Formula & Space group & Case & Functional & Remark & Result \\
\hline
Al3Ga3TeSe2S3 & P31m, trigonal & biaxial ε_∥ = -2%, (0001) plane & rVV10 & - & energy relative to the unstrained cell 6.934 meV/atom; mean in-plane stress, positive in tension -2.288 GPa \\
Mg2La2Pd & I4/mmm & +1.5% biaxial strain in the (001) plane & HSEsol & without LO-TO splitting & top optical phonon 217 cm⁻¹ \\
ordered Ba1.5Sr0.5CuO2Se & I4mm, tetragonal & - & DFT (r2SCAN) & - & density 6.005 g/cm³; mean distance to the nearest neighbour 2.450 Å; lattice constant a 5.646 Å; lattice constant c 14.72 Å; mean distance from Ba to its 4 nearest neighbours 2.735 Å; mean distance from Sr to its 4 nearest neighbours 2.578 Å \\
ordered ScSi0.75Ge0.25 & Cm, monoclinic & - & DFT-PBEsol & - & density of states within about 0.4 eV of the Fermi level 0.523 states/eV per atom; shear modulus (Hill average) 72.12 GPa; Young's modulus (Hill average) 176.3 GPa; highest zone-centre vibration of the computed cell 387.5 cm⁻¹; energy of mixing from ScSi and ScGe in the Cmcm structure 4.255 meV/atom; Poisson's ratio (Hill average) 0.222 \\
ZnSnSbBi & R3m, rhombohedral & - & DFT (r2SCAN) & - & volume 33 Å³ per atom \\
ordered CdS0.25Se0.5Te0.25 & P2/m, monoclinic & - & hybrid DFT (HSE06) & - & lowest optical phonon at the zone centre (negative if imaginary) -74.65 cm⁻¹ \\
K3Ag3BiP (potassium silver bismuth phosphide) & R3m, rhombohedral & - & r²SCAN+D3(BJ)-ATM+SOC & - & energy of formation -0.3 eV per atom \\
chalcopyrite magnesium silicon phosphide & I-42d, tetragonal & +3% strain along the [100] axis, no transverse cell relaxation & DFT (r2SCAN) & - & energy relative to the unstrained cell 7.411 meV/atom; uniaxial stress, positive in tension 3.801 GPa \\